non-crystalline (Ta₂O₅)₀.₇₅(Nb₂O₅)₀.₁₅(Al₂O₃)₀.₁; r2SCAN meta-GGA (remark: a learned potential made the glass); static dielectric constant: 18.9
non-crystalline (Ta₂O₅)₀.₄₆₂(BaO)₀.₃₀₈(La₂O₃)₀.₀₇₇(SiO₂)₀.₁₅₄; r2SCAN meta-GGA (remark: a learned potential made the glass); static dielectric constant: 17.2
non-crystalline (TiO₂)₀.₆₀₈(HfO₂)₀.₂₅₈(ZrO₂)₀.₁₀₃(Al₂O₃)₀.₀₃₁; r²SCAN with HSE06's shift (remark: a learned potential made the glass); calculated Tauc-plot optical bandgap: 4.09 eV; n at 633 nm: 2.310
glassy Zr-Al-Hf-Y-O (cation ratio Zr:Al:Hf:Y = 47:31:11:11); r²SCAN+rVV10 (remark: a learned potential made the glass); mass density: 5.368 g/cc; Young's modulus E: 141 GPa; average cation coordination number: 5.92; average bond length: 2.075 angstrom; energy of formation: -3.56 eV atom⁻¹
non-crystalline (Al₂O₃)₀.₃₁₆(HfO₂)₀.₄₈₇(TiO₂)₀.₁₉₇; r²SCAN with HSE06's shift (remark: a learned potential made the glass); calculated Tauc-plot optical bandgap: 4.37 eV; n at 633 nm: 1.970
non-crystalline (ZnO)₀.₅₇₁(In₂O₃)₀.₁₆₁(SnO₂)₀.₁₈₆(Ga₂O₃)₀.₀₈₁; r2SCAN meta-GGA (remark: a learned potential made the glass); static dielectric constant: 14.8
non-crystalline Sn₁₅Ge₂₂Sb₂₇Te₃₆ (at.%); r²SCAN+rVV10 (remark: a learned potential made the glass); mass density: 5.902 g/cc; Young's modulus E: 30.9 GPa; average coordination number: 3.12; average bond length: 2.822 angstrom; energy of formation: 0.0244 eV atom⁻¹
non-crystalline As₂₂Te₁₇Se₆₁ (at.%); r²SCAN+rVV10 (remark: a learned potential made the glass); mass density: 4.675 g/cc; Young's modulus E: 15.0 GPa; average coordination number: 2.26; average bond length: 2.477 angstrom; energy of formation: 0.0311 eV atom⁻¹
non-crystalline Si₀.₇₃Al₀.₂₇O₁.₆₂₄N₀.₁₆₁; r2SCAN meta-GGA (remark: a learned potential made the glass); static dielectric constant: 4.81
amorphous Zn54Mg27Al19 oxide; r²SCAN+rVV10 (remark: a learned potential made the glass); mass density: 4.330 g/cc; Young's modulus E: 102 GPa; average cation coordination number: 4.23; average bond length: 1.953 angstrom; energy of formation: -2.24 eV atom⁻¹
non-crystalline (SrO)₀.₄₇₁(Al₂O₃)₀.₁₇₆(SiO₂)₀.₃₅₃; r2SCAN meta-GGA (remark: a learned potential made the glass); static dielectric constant: 9.19
amorphous Si52Al30Y18 oxide; r²SCAN with HSE06's shift (remark: a learned potential made the glass); calculated Tauc-plot optical bandgap: 6.46 eV; n at 633 nm: 1.650
non-crystalline (SiO₂)₀.₆₅(CaO)₀.₃₅; r²SCAN with HSE06's shift (remark: a learned potential made the glass); calculated Tauc-plot optical bandgap: 6.38 eV; n at 633 nm: 1.577
non-crystalline As₃₅Te₂₄Se₄₁ (at.%); r²SCAN with HSE06's shift (remark: a learned potential made the glass); n at 1550 nm: 3.394
non-crystalline (HfO₂)₀.₈₆₄(Y₂O₃)₀.₁₀₂(La₂O₃)₀.₀₃₄; r²SCAN+rVV10 (remark: a learned potential made the glass); mass density: 8.701 g/cc; Young's modulus E: 145 GPa; average cation coordination number: 6.53; average bond length: 2.176 angstrom; energy of formation: -3.78 eV atom⁻¹
non-crystalline (ZrO₂)₀.₆₅(HfO₂)₀.₂₇(BaO)₀.₀₈; r²SCAN with HSE06's shift (remark: a learned potential made the glass); calculated Tauc-plot optical bandgap: 5.19 eV; n at 633 nm: 2.094
non-crystalline (Ta₂O₅)₀.₅₉(Bi₂O₃)₀.₄₁; r²SCAN with HSE06's shift (remark: a learned potential made the glass); calculated Tauc-plot optical bandgap: 4.00 eV; n at 633 nm: 2.276
non-crystalline (In₂O₃)₀.₄₈₇(Ga₂O₃)₀.₂₅₂(WO₃)₀.₂₆₁; r2SCAN meta-GGA (remark: a learned potential made the glass); static dielectric constant: 14.9
non-crystalline (TiO₂)₀.₅(TeO₂)₀.₅; r²SCAN with HSE06's shift (remark: a learned potential made the glass); calculated Tauc-plot optical bandgap: 3.75 eV; n at 633 nm: 2.257
amorphous Ge26Se60Te14; r²SCAN with HSE06's shift (remark: a learned potential made the glass); n at 1550 nm: 2.690
amorphous Ge42Se31Te27; r2SCAN meta-GGA (remark: a learned potential made the glass); static dielectric constant: 19.6
non-crystalline Si₆₇H₃₃ (2.074 g/cc); r²SCAN with HSE06's shift (remark: a learned potential made the glass; this method failed a lab check: refractive index); n at 633 nm: 3.541
amorphous Hf62La38 oxide; r²SCAN with HSE06's shift (remark: a learned potential made the glass); calculated Tauc-plot optical bandgap: 5.43 eV; n at 633 nm: 2.067
non-crystalline (Al₂O₃)₀.₃₂₆(HfO₂)₀.₅₅₁(La₂O₃)₀.₁₂₃; r²SCAN with HSE06's shift (remark: a learned potential made the glass); calculated Tauc-plot optical bandgap: 5.87 eV; n at 633 nm: 1.906